{"formula": "intact C-O bond near the SiO₂/4H-SiC interface on the (11̄00) face", "case": "0.4 Å into the amorphous SiO2 from interface 1, total charge 0, reaction: C-O + H2 → C-H + H-O", "xc": "HISS", "remark": "one path at one site in one model; may include a change elsewhere in the stack; not checked against measurements", "E_TS − E_IS [eV]": 2.75, "reverse activation energy [eV]": 4.41, "energy of reaction (final minus initial state) [eV]": -1.67}
{"formula": "interface-adjacent O vacancy in the Al₂O₃/In₀.₅Ga₀.₅As(001) heterostructure with a cation-terminated In₀.₅Ga₀.₅As surface", "case": "1.0 Å into the amorphous Al2O3 from interface 1, the upper cation-terminated (001) face of In0.5Ga0.5As against Al2O3, total charge +2, reaction: H in the O vacancy + H on a nearby anion → the vacancy + H2", "xc": "hybrid DFT (HSE06)", "remark": "one path at one site in one model; not checked against measurements", "E_TS − E_IS [eV]": 0.73, "reverse activation energy [eV]": 0.32, "energy of reaction (final minus initial state) [eV]": 0.41}
{"formula": "N vacancy close to the GaN(0001)/HfO₂ interface", "case": "1.5 Å into the GaN from interface 1, the Ga face, (0001), of GaN against HfO2, total charge +2, reaction: H in the N vacancy → the vacancy + H on a nearby anion", "xc": "hybrid DFT (HSE06)", "remark": "one path at one site in one model; an end point may not be fully relaxed; the path dips below its start; the reactants have a lower arrangement; not checked against measurements", "E_TS − E_IS [eV]": 1.92}
{"formula": "a regular Al-O bond near the interface of SiO2 on the polar faces of Al0.25Ga0.75N", "case": "0.1 Å into the amorphous SiO2 from interface 1, the metal face, (0001), of Al0.25Ga0.75N against SiO2, total charge 0, reaction: Al-O + H2O → Al-OH + H-O", "xc": "HISS", "remark": "one path at one site in one model; may include a change elsewhere in the stack; not checked against measurements", "E_TS − E_IS [eV]": 2.43, "reverse activation energy [eV]": 0.16, "energy of reaction (final minus initial state) [eV]": 2.27}
{"formula": "three-coordinated Si defect (2 × Si, 1 × O neighbors) near the interface of Si(001) with HfSiO₄", "case": "0.6 Å into the Si from interface 2, the lower (001) face of Si against HfSiO4, total charge 0, reaction: Si-Cl + H2O → Si-OH + HCl", "xc": "RPBE", "remark": "one path at one site in one model; more than one step, with one saddle converged; not checked against measurements", "E_TS − E_IS [eV]": 1.59, "reverse activation energy [eV]": 0.16}
{"formula": "dangling bond of N3≡Si• type near the Si₃N₄ interface with both polar faces of Al₀.₂₅Ga₀.₇₅N", "case": "1.0 Å into the amorphous Si3N4 from interface 2, the N face, (000-1), of Al0.25Ga0.75N against Si3N4, total charge 0, reaction: Si-H + HCl → Si-Cl + H2", "xc": "RPBE", "remark": "one path at one site in one model; not checked against measurements", "E_TS − E_IS [eV]": 0.48, "reverse activation energy [eV]": 0.65, "energy of reaction (final minus initial state) [eV]": -0.18}
{"formula": "oxygen vacancy near the a-Al₂O₃/β-Ga₂O₃(2̄01) interface", "case": "1.0 Å into the amorphous Al2O3 from interface 2, total charge 0, reaction: the O vacancy + H2 → 2 H on its cations", "xc": "HISS", "remark": "one path at one site in one model; not checked against measurements", "E_TS − E_IS [eV]": 1.19, "reverse activation energy [eV]": 3.22, "energy of reaction (final minus initial state) [eV]": -2.03}
{"formula": "threefold-coordinated Ge with a dangling bond, bonded to two Ge and one Si, near the interface of SiO₂ on strain-relaxed Si₀.₂₅Ge₀.₇₅(001)", "case": "0.5 Å into the Si0.25Ge0.75 from interface 2, total charge 0, reaction: Ge• + HCl → Ge-Cl + H", "xc": "r2SCAN+rVV10", "remark": "one path at one site in one model; the released atom ends up bonded, not free; the climb out of an intermediate well exceeds this barrier; more than one step, with one saddle converged; the reactants have a lower arrangement; not checked against measurements", "E_TS − E_IS [eV]": 0.15}
{"formula": "three-coordinated Ge defect (2 × Ge, 1 × O neighbors) near the interface of Ge(001) with HfO₂", "case": "0.4 Å into the Ge from interface 2, the lower (001) face of Ge against HfO2, total charge 0, reaction: among the atoms of Ge-H + HF, a step that breaks Ge-H, O-Hf, Hf-O, O-H and Hf-F and forms Ge-F, Hf-O and H-H", "xc": "hybrid DFT (HSE06)", "remark": "one path at one site in one model; a more direct path may be much lower; an end point may not be fully relaxed; may include a change elsewhere in the stack; more than one step, with one saddle converged; the path dips below its start; not checked against measurements", "E_TS − E_IS [eV]": 1.41}
{"formula": "regular Si–Si linkage near the (001) Si/SiO₂ interface (model #2)", "case": "1.9 Å into the Si from interface 1, total charge 0, reaction: Si-Si + NH3 → Si-NH2 + H-Si", "xc": "HISS", "remark": "one path at one site in one model; an end point may not be fully relaxed; more than one step, with one saddle converged; the path dips below its start; not checked against measurements", "E_TS − E_IS [eV]": 1.94}
{"formula": "oxygen vacancy (V_O) close to the interface of arsenic-terminated GaAs(001) with Al₂O₃", "case": "5.9 Å into the amorphous Al2O3 from interface 1, the upper As-terminated (001) face of GaAs against Al2O3, total charge +1, reaction: H in the O vacancy → the vacancy + H on a nearby anion", "xc": "HISS", "remark": "one path at one site in one model; may include a change elsewhere in the stack; not checked against measurements", "E_TS − E_IS [eV]": 2.87}
{"formula": "an O vacancy near the interface of Al2O3 on Si(001)", "case": "2.8 Å into the amorphous Al2O3 from interface 1, the upper (001) face of Si against Al2O3, total charge 0, reaction: the O vacancy + H2 → 2 H on its cations", "xc": "DFT (r2SCAN)", "remark": "one path at one site in one model; not checked against measurements", "E_TS − E_IS [eV]": 0.70, "reverse activation energy [eV]": 1.88, "energy of reaction (final minus initial state) [eV]": -1.17}
{"formula": "a Si dangling bond (backed by two Si and one Ge) near the interface of SiO2 on Si0.75Ge0.25(110) strained to Si", "case": "0.8 Å into the Si0.75Ge0.25 from interface 2, total charge +1, reaction: Si-H + H on an anion → bare Si + H2", "xc": "hybrid DFT (HSE06)", "remark": "one path at one site in one model; the H2 is bound to the site; the reactants have a lower arrangement; this method missed its lab check", "E_TS − E_IS [eV]": 0.54, "energy of reaction (final minus initial state) [eV]": 0.34}
{"formula": "a Si dangling bond (backed by two Si and one Ge) near the interface of SiO2 on Si0.5Ge0.5(001) strained to Si", "case": "0.8 Å into the Si0.5Ge0.5 from interface 2, total charge 0, reaction: Si-H + H′2 → Si-H′ + HH′", "xc": "r2SCAN+rVV10", "remark": "one path at one site in one model; the same calculation in HSE06 missed its lab check", "E_TS − E_IS [eV]": 2.33, "reverse activation energy [eV]": 1.96, "energy of reaction (final minus initial state) [eV]": 0.38}
{"formula": "O vacancy in the near-interface region of crystalline monoclinic HfO₂(001) on amorphous SiO₂", "case": "5.9 Å into the monoclinic HfO2 from interface 2, total charge +1, reaction: H in the O vacancy → the vacancy + H on a nearby anion", "xc": "hybrid DFT (HSE06)", "remark": "one path at one site in one model; not checked against measurements", "E_TS − E_IS [eV]": 3.23}
{"formula": "oxygen vacancy near the a-ZrO₂/a-Al₂O₃ interface", "case": "5.4 Å into the amorphous ZrO2 from interface 1, total charge 0, reaction: the O vacancy + H2 → 2 H on its cations", "xc": "hybrid DFT (HSE06)", "remark": "one path at one site in one model; the start was held apart, and is no minimum; the H2 is bound to the site; a doubtful saddle; no saddle lies above both ends; the climb out of an intermediate well exceeds this barrier; more than one step, with one saddle converged; not checked against measurements", "E_TS − E_IS [eV]": 0.00}